crystal & case & method & remark & nearest-neighbour distance d_NN of Sn (neighbour: O), charge +1 [Å] & off-center displacement of Sn (charge state +1) [Å] \\
\hline
zircon-type HfSiO4 & Sn on the Hf site & r²SCAN & this charge state isn't settled & 2.06 & 0.11 \\